1. RbNaZnS2 (C2/c): optPBE-vdW orientationally averaged effective hole mass (harmonic average) 0.928 m₀
2. AsS5F (P1): rVV10 orientationally averaged effective hole mass (harmonic average) 0.626 m₀, VRH shear modulus G 7.13 GPa, Young's modulus (Voigt–Reuss–Hill average) 18.91 GPa, VRH Poisson's ratio 0.326